When Cd substituting for Pd (Cd$_\text{Pd}$) in SrPdIn (Pnma, No. 62) (1 out of 8) is calculated with PET-OMat-S (machine-learned potential), the energy of substitution is 0.98 eV.

When a (010)-oriented BaBi$_2$O$_6$ surface (Fddd, No. 70) (film thickness 6.1 Å) is calculated with optPBE-vdW, the E$_{vac}$ − E$_{VBM}$ is 6.38 eV.

We ran rSCAN on a neutral W vacancy defect (Vac$_\text{W}$) in Ta$_2$WRu (Fm$\bar{3}$m, No. 225) (32-atom cell, μ$_i$ = μ$_i$(pure element)) (remark: doubtful: it includes the strain energy of another functional's geometry) and found that its formation energy is 1.84 eV.

We ran r²SCAN on Sc$_2$Hf$_2$Ir$_3$ (R$\bar{3}$m, No. 166) and found that its DOS within ~0.4 eV of E$_F$ is 0.340 states/eV per atom.

We ran GGA-PBEsol on Ni substituting for Co in MnCo2CSn (P4/mmm) (1 in 12) (remark: doubtful) and found that its DOS within ~0.4 eV of E$_F$ is 0.800 states/eV per atom, its spin polarization around the Fermi energy is -13.24 %, its net μ$_{spin}$ per cell is 3.309 μB and its max. atomic spin moment m$_s$ is 0.627 μB.

We ran BEEF-vdW on Pt$_2$Ge (P31m, No. 157) and found that its DOS within ~0.4 eV of E$_F$ is 0.266 states/eV per atom.

When Se substituting for S (Se$_\text{S}$) (site 7 of 12) in germanium(IV) sulfide (Pc, No. 7) (1 out of 24) is calculated with GGA-PBEsol, the lattice parameter a is 6.788 Å, the unit-cell parameter b is 22.64 Å, the unit-cell edge length c is 6.792 Å, the average of the 2 shortest interatomic distances from the doping site is 2.367 Å and the relative change in volume per atom is 0.549 %.

We ran r²SCAN on a (100)-oriented Pb$_2$HgS$_3$ surface (C2/m, No. 12) (film thickness 12.0 Å) and found that its surface energy is 0.29 J/m².